Simulation summary

optB88-vdW on rev-vdW-DF2 geometries run on bare Ni(111) substrate, ordered monolayer of the thiol C10H5F17S (R-SH → RS* + ½ H2, R = 1H,1H,2H,2H-perfluorodecyl), 2.4 molecules per nm², 1 per cell (remark: not checked against measurements; noisy by about 0.05 eV) finished: substrate workfunction (WF) before SAM deposition = 5.39 eV
PBEsol ΔSCF on r²SCAN geometries run on TiN(001)/a-Al₂O₃/TiN(001) MIM structure with 5.2 added oxygen atoms per nm², Al atom (bonded to 4 O at 1.70 to 1.79 Å; bonded to the added O; 2.8 Å into the amorphous Al2O3 from the electrode's outer plane) at interstitial O (1.7 Å into the amorphous Al2O3 from the electrode's outer plane) in a stack (remark: atoms' shifts narrowly missed their lab check; one small model of the interface; the stack has a lower, rebuilt form; includes a wider rearrangement of the stack; atoms move off their sites; the shift's zero is unsure by a few tenths of an eV; the frozen core made Al's shifts 12% off in test molecules) finished: Al 2p XPS chemical shift from the mean binding energy 3–5.5 Å from the metal electrode in defect-free amorphous Al₂O₃ = -0.99 eV, initial-state component of the Al 2p CLS vs. the mean line in defect-free a-Al₂O₃ at 3–5.5 Å from the metal = -0.79 eV, core-hole screening contribution to the Al 2p binding energy shift, referenced to the average over sites 3–5.5 Å from the metal in defect-free a-Al₂O₃ = -0.20 eV
r²SCAN+rVV10 run on short-circuited Ir(111)/Hf₀.₅Zr₀.₅O₂(111)/Ir(111) capacitor with the film in the ferroelectric Pca2_1 phase, 10 cation planes thick, ordered alloy, fcc Ir strained to fit the film, abrupt single-domain model, polarization counted from cubic fluorite, at the interface that the polarization points away from (remark: not checked against measurements) finished: N_contacts/A for Zr(film)–Ir(electrode) = 13.3 per nm², smallest interatomic separation between film-side Zr and electrode-side Ir = 3.06 Å, interatomic distance averaged over Zr(film)···Ir(electrode) contacts = 3.39 Å
r²SCAN+rVV10//rev-vdW-DF2 run on CH₃CH₂CH adsorbate on the Si/Ti-terminated Ti₅Si₃(0001) facet (remark: the same calculation in rev-vdW-DF2 missed its lab check; run without spin, with rev-vdW-DF2's change with spin added; the program warned about an electronic state) finished: formation energy referenced to gas-phase CH₄ and H₂ = 1.11 eV
r²SCAN+rVV10 run on cluster of 4 Mn atoms on the clean β-Si₃N₄(0001) surface, lowest form found, unreacted with the surface (remark: this method missed its lab check; an atom lies within the surface; its magnetic state differs between methods; the surface is metastable, as it has a lower form; the flat form isn't level) finished: dissociation energy for loss of one atom as an isolated adatom = -0.86 eV
HISS run on an N vacancy with added F near the interface of Si2N2O on Si(001), 0.2 Å into the Si from interface 1 (remark: one site in one model; a metastable level in HSE06; the same calculation in HSE06 missed its lab check) finished: energy of the +2/+1 charge transition level above the valence-band maximum of silicon = 0.23 eV, energy of the +1/0 charge transition level above the valence-band maximum of silicon = 0.19 eV
RPBE run on Ru(0001)/bcc Ta(110) CSL heterointerface containing Ge, one solute atom per 0.76 nm², matched at 6:5 surface cells, rotated by 19.5°, Ta strained by 0.2% and -1.8% (remark: the same calculation in r2SCAN missed its lab check; an idealized interface, with no sites tried inside the Ta; the conductor would break within itself first) finished: change in Griffith work of interfacial separation per solute atom (Rice-Wang, negative if embrittling), solute on the ruthenium fracture surface = -1.10 eV
HSE06-D3(BJ)//r²SCAN+rVV10 run on Si(100)-(2×1), with one OH and one H on each dimer, and every OH on the same side of the row, reaction O-H* + O-Sn(NMe2)3* → (O)2Sn(NMe2)2* + HNMe2 (later ligand exchange; following O-H* + Sn(NMe2)4 → O-Sn(NMe2)3* + HNMe2; the grafted Sn is bonded to one O of the surface), 1.18 nm² cell (remark: not checked against measurements; may be largely strain) finished: energy of reaction including desorption of the gaseous product = 0.35 eV, ΔEr to the adsorbed state, before desorption = -0.14 eV, energy of desorption of the volatile reaction product = 0.50 eV
r²SCAN+rVV10 run on silanol-terminated SiO₂(101) in the α-cristobalite structure, αOH = 4.9 OH/nm² (single silanols only), reaction O-H* + VCl4 → O-VCl3* + HCl (first ligand exchange), 1.63 nm² cell finished: qB(reacting O, TS) = -1.39 e, qB(reacting H, TS) = 0.58 e, qB(reacting V, TS) = 1.92 e, qB(reacting Cl, TS) = -0.65 e
HSE06 on r²SCAN+rVV10 geometries run on freestanding HfO₂ membrane with (100) faces and 6 cation layers, derived from the antipolar orthorhombic Pbca polymorph, indexed on a 10.0 × 5.2 × 5.0 Å cell, with 2 NH3 taken up on each face per 26 Å² cell (remark: this method missed its lab check; sensitive to the arrangement of H; the k-mesh can miss a band edge) finished: mean bulk-based ionization potential (IP) of the top and bottom surfaces = 5.30 eV
rev-vdW-DF2 run on the reaction SiH3Cl* → SiH3* + Cl* on Ni/Si-terminated NiSi(111) precovered with 2.6 PF3 per nm², 1.16 nm² cell (remark: this method missed its lab check on clean surfaces' barriers; an adsorbed state may be short-lived) finished: forward activation barrier from the adsorbed reactant = 0.58 eV
rev-vdW-DF2//r²SCAN+rVV10 run on chlorinated α-Al₂O₃(0001), with 5.1 terminal Cl and 5.1 bridging OH per nm², reaction O-H* + Hf(NEtMe)4 → O-Hf(NEtMe)3* + HNEtMe (first ligand exchange), 1.37 nm² cell (remark: r2SCAN+rVV10 missed its lab check on barriers; other bonds change too; the path ends above the lowest product, and the step's own rise may be far lower) finished: effective energy barrier including the desorption step (largest climb from any state to any later state) = 2.36 eV